DFT results

[GGA-PBEsol] perovskite SrTiO₃/SrZrO₃ (001) superlattice, 1/3 period, free-standing, monoclinic Pc, a_pc ≤ b_pc, one domain at 0 K, constant strain (remark: not checked against measurements; the cell is polar, so this may be a frozen ferroelectric's response; its force constants are noisier than usual; omits the quantum motion that keeps real SrTiO3 non-polar): mean static permittivity = 43.3, static permittivity normal to the layers = 51.2, static permittivity along a = 39.3, static permittivity along b = 39.3, static permittivity along c = 51.2
[GGA-PBEsol] Hf₀.₅Zr₀.₅O₂:Sn (Pca2₁, Sn on 6.25% of cation sites), (111) film, in-plane biaxial strain +2%, a single quasi-random Hf₁₅Zr₁₅Sn₂O₆₄ configuration (remark: not checked against measurements): mean static permittivity (at fixed strain) = 26.6, static permittivity normal to the film (at fixed strain) = 24.7, mean optical permittivity = 5.30, static permittivity along the long axis a (at fixed strain) = 21.5, static permittivity along b (at fixed strain) = 29.1, static permittivity along the polar axis c (at fixed strain) = 29.2
[DFT-LDA] (111)-stacked superlattice of MgO and ZnO, both in the sodium chloride structure, period of 2 + 1 cation planes, relaxed to zero stress, P3̄m1, pseudocubic frame with a ≤ b ≤ c, mechanically clamped single-domain response at 0 K (remark: not checked against measurements; r2SCAN+rVV10 misses the rise in permittivity seen in real (Be,Mg)O films): mean static permittivity = 13.2, static permittivity normal to the layers = 11.9, static permittivity along a = 13.2, static permittivity along b = 13.2, static permittivity along c = 13.2
[r2SCAN+rVV10 with PBEsol's Born charges and ε∞] In/Ta co-substituted anatase TiO₂ with 1 In and 1 Ta on the Ti sublattice per 16 f.u., minimum-energy configuration found, unstressed, SG Pm, ideal anatase axes a ≤ b, single-domain, T = 0 K, clamped strain (remark: this method missed its lab check; functionals disagree on whether it's polar): mean static permittivity = 59.1, static permittivity along a = 86.8, static permittivity along b = 65.1, static permittivity along c = 25.3
[DFT-LDA] perovskite BaZrO₃ supercell of 8 formula units with 1 Zr replaced by Al and another 1 by Ta, lowest-energy configuration found, zero stress, SG P4/m, pseudocubic a ≤ b ≤ c, single-domain, 0 K, strain held fixed (remark: the same calculation in r2SCAN+rVV10 missed its lab check; its symmetry isn't settled): mean static permittivity = 57.6, static permittivity along a = 57.5, static permittivity along b = 57.5, static permittivity along c = 57.8
[GGA-PBEsol] HfO₂ in the tetragonal P42/nmc phase with 12.5% yttrium and 6.25% tungsten substitution on the cation sublattice, relaxed lattice parameters and positions (zero stress), one Hf₂₆Y₄W₂O₆₄ SQS, no configurational averaging (remark: the same calculation in r2SCAN+rVV10 missed its lab check; the tetragonal cell is distorted, and is tetragonal only on average): mean static permittivity (at fixed strain) = 30.4, lowest principal static permittivity (at fixed strain) = 24.7, middle principal static permittivity (at fixed strain) = 32.6, highest principal static permittivity (at fixed strain) = 33.8
[GGA-PBEsol] perovskite BaTiO₃ supercell of 8 formula units with 1 Ti replaced by Mg and another 2 by Nb, most stable configuration found, fully relaxed cell, monoclinic Cm, pseudocubic a ≤ b ≤ c, monodomain, constant strain, T = 0 K (remark: the same calculation in r2SCAN+rVV10 missed its lab check; the cell is polar, so this may be a frozen ferroelectric's response): mean static permittivity = 71.6, static permittivity along a = 110, static permittivity along b = 52.4, static permittivity along c = 52.4
[r2SCAN meta-GGA] Al,F-codoped polar orthorhombic Hf₀.₅Zr₀.₅O₂ (Pca2₁) with Al on 6.25% of cation sites and F on 3.12% of anion sites, relaxed lattice parameters and positions (zero stress), one Hf₁₅Zr₁₅Al₂O₆₂F₂ SQS, no configurational averaging: mean static permittivity (at fixed strain) = 23.5, static permittivity along the long axis a (at fixed strain) = 19.4, static permittivity along b (at fixed strain) = 25.4, static permittivity along the polar axis c (at fixed strain) = 25.8
[GGA-PBEsol] La/W co-substituted anatase TiO₂ with 2 La and 1 W on the Ti sublattice per 16 f.u., stress-free P1 cell, most stable atomic arrangement found, axes from the ideal anatase lattice (a ≤ b), evaluated for a single domain at 0 K with strain clamped (remark: the same calculation in r2SCAN+rVV10 missed its lab check; the cell is polar, so this may be a frozen ferroelectric's response): mean static permittivity = 44.2, static permittivity along a = 47.1, static permittivity along b = 59.7, static permittivity along c = 25.9
[r2SCAN+rVV10] polar o-HfO₂ co-doped on the cation sublattice with Ba (3.12%) and Mo (3.12%), relaxed lattice parameters and positions (zero stress), one Hf₃₀BaMoO₆₄ SQS, no configurational averaging: mean static permittivity (at fixed strain) = 23.6, static permittivity along the long axis a (at fixed strain) = 20.8, static permittivity along b (at fixed strain) = 25.7, static permittivity along the polar axis c (at fixed strain) = 24.3
[r2SCAN meta-GGA] polar orthorhombic (Pca21) Hf0.75Zr0.25O2 with Ba on 6.25% of the cation sites and compensating vacancies on 3.12% of the O sites, stress-free, one quasi-random Hf23Zr7Ba2O62 cell: mean static permittivity (at fixed strain) = 23.2, static permittivity along the long axis a (at fixed strain) = 21.3, static permittivity along b (at fixed strain) = 23.4, static permittivity along the polar axis c (at fixed strain) = 25.0
[HSE06 hybrid DFT] monoclinic (P21/c) ZrO2 with C on 1.56% of the anion sites and compensating vacancies on 1.56% of the O sites, stress-free, Zr32CO62 cell: mean static permittivity (at fixed strain) = 19.3, lowest principal static permittivity (at fixed strain) = 16.8, middle principal static permittivity (at fixed strain) = 20.1, highest principal static permittivity (at fixed strain) = 21.1
[DFT-LDA] tetragonal (P42/nmc) HfO2 with C on 3.12% of the anion sites and compensating vacancies on 3.12% of the O sites, stress-free, Hf32C2O60 cell (remark: the same calculation in r2SCAN+rVV10 missed its lab check; the tetragonal cell is distorted, and is tetragonal only on average): mean static permittivity (at fixed strain) = 55.4, lowest principal static permittivity (at fixed strain) = 22.9, middle principal static permittivity (at fixed strain) = 42.5, highest principal static permittivity (at fixed strain) = 100.9
[DFT-LDA] tetragonal (P42/nmc) Hf0.5Zr0.5O2 with Na on 6.25% of the cation sites and compensating vacancies on 4.69% of the O sites, stress-free, one quasi-random Hf15Zr15Na2O61 cell (remark: the same calculation in r2SCAN+rVV10 missed its lab check; the tetragonal cell is distorted, and is tetragonal only on average; linear only in small fields): mean static permittivity (at fixed strain) = 28.6, lowest principal static permittivity (at fixed strain) = 26.1, middle principal static permittivity (at fixed strain) = 28.5, highest principal static permittivity (at fixed strain) = 31.0
[r2SCAN meta-GGA] polar orthorhombic (Pca2_1) Hf₀.₅Zr₀.₅O₂, Sr on 3.12% of cation sites, compensating O vacancies on 1.56% of O sites, uncompensated O vacancies on 3.12% of O sites, relaxed lattice parameters and positions (zero stress), one Zr₁₆Hf₁₅SrO₆₁ SQS, no configurational averaging (remark: not checked against measurements): mean static permittivity (at fixed strain) = 24.9, mean optical permittivity = 5.23, static permittivity along the long axis a (at fixed strain) = 22.3, static permittivity along b (at fixed strain) = 26.3, static permittivity along the polar axis c (at fixed strain) = 26.3
[r2SCAN+rVV10] HfO₂ in the tetragonal P42/nmc phase with 6.25% calcium and 12.5% tantalum substitution on the cation sublattice, relaxed lattice parameters and positions (zero stress), one Hf₂₆Ta₄Ca₂O₆₄ SQS, no configurational averaging (remark: this method missed its lab check; the tetragonal cell is distorted, and is tetragonal only on average): mean static permittivity (at fixed strain) = 36.9, lowest principal static permittivity (at fixed strain) = 17.6, middle principal static permittivity (at fixed strain) = 43.3, highest principal static permittivity (at fixed strain) = 50.0
[DFT-LDA] monoclinic-phase ZrO₂ (P21/c) with 1.56% of anion sites occupied by N and 1.56% by H, relaxed lattice, Zr₃₂O₆₂NH simulation cell: mean static permittivity (at fixed strain) = 19.3, lowest principal static permittivity (at fixed strain) = 16.1, middle principal static permittivity (at fixed strain) = 20.2, highest principal static permittivity (at fixed strain) = 21.7
[DFT-LDA] Y/Sb co-substituted rutile TiO₂ (1 Y and 1 Sb per 16 f.u., each replacing one Ti), Cm symmetry, lowest in energy of the configurations tested, zero-stress cell, axes as in ideal rutile (a ≤ b), single domain at constant strain and 0 K (remark: the same calculation in r2SCAN+rVV10 missed its lab check; the rutile cell can't hold a distortion that may lower it; a very soft mode makes the permittivity uncertain along one axis; functionals disagree on how polar it is; the cell is polar, so this may be a frozen ferroelectric's response; undoped rutile TiO2 comes out much too soft): mean static permittivity = 520, static permittivity along a = 487, static permittivity along b = 487, static permittivity along c = 580